First-principles data

Compound  Space group  Functional  Result
hexagonal zirconium aluminum antimonide Zr₅AlSb₃  P6₃/mcm, hexagonal  r2SCAN  Sb 5p orbital occupancy per atom 3.5; antimony 5p band centre (filled states only, Fermi level at zero) -3.83 eV
NiPtSb4  P2/m  r2SCAN  Sb 5p orbital occupancy per atom 3.3; antimony 5p band centre (filled states only, Fermi level at zero) -3.52 eV
orthorhombic terbium iron carbide Tb₂FeC₄  Ibam, orthorhombic  r2SCAN  Tb 5d orbital occupancy per atom 1.9; terbium 5d band centre (filled states only, Fermi level at zero) -3.70 eV; Fe 3d orbital occupancy per atom 6.8; iron 3d band centre (filled states only, Fermi level at zero) -2.07 eV; C 2p orbital occupancy per atom 3.2; carbon 2p band centre (filled states only, Fermi level at zero) -4.70 eV
monoclinic AgZn₈Ga₂ intermetallic  C2/m, monoclinic  r2SCAN  Ga 4p orbital occupancy per atom 3.4; gallium 4p band centre (filled states only, Fermi level at zero) -3.57 eV